DFT results

intermetallic Sc5PtNi4 (P4/mmm)
functional: SCAN+rVV10
density of states N(E) averaged over approximately E_F ± 0.4 eV: 0.616 states/eV per atom

intermetallic In6Al7 (R-3m), neutral Al vacancy defect (VAl) (6-fold site), simulation box of 26 atoms
functional: hybrid DFT (HSE06)
density of states N(E) averaged over approximately E_F ± 0.4 eV: 0.362 states/eV per atom

YRu2GeP (I4mm), Ni substituting for Ru, 1 in 10
functional: hybrid DFT (HSE06)
density of states N(E) averaged over approximately E_F ± 0.4 eV: 0.275 states/eV per atom

RbUCuS3 (rubidium uranium copper sulfide) (Cmcm), Zn substituting for Cu (ZnCu), 1 out of 6
functional: DFT (LDA)
density of states N(E) averaged over approximately E_F ± 0.4 eV: 1.083 states/eV per atom
spin polarization ratio near the Fermi energy: 95.58 %
total magnetic moment per cell: 13 μB
highest spin magnetic moment among all atomic sites: 1.877 μB